Simulation summary

r²SCAN+rVV10 run on MoCl5 adsorbed on amorphous SiO2 with 4.1 OH per nm², coverage 0.69 per nm², intact (remark: one small patch, and a learned potential made the glass; the surface is metastable, as it has a lower form) finished: shortest bond from adsorbate Mo to surface O = 2.23 Å, shortest hydrogen bond (O-H···Cl, from the surface's H to the acceptor) = 2.18 Å, largest change in Mo-Cl bond length on adsorption = 0.125 Å